Simulation summary

We ran r2SCAN on Sn2Cu2Ag (P-6m2, hexagonal) and found that its DOS within ~0.2 eV of EF is 0.348 states/eV per atom.
When Hf2Cr3Mn (R-3m) is calculated with PBEsol, the V/N is 14.1 A^3/atom.